(110)-oriented B2 CoTi surface, 10.5 Å thin film; PBE; mean distance to the nearest neighbour: 2.499 Å; distance between the film's outermost nuclei: 8.577 Å; shortest distance between two atoms: 2.379 Å
CsRbAgInCl6 (space group No. 216); revPBE; elastic Debye temperature: 161.9 K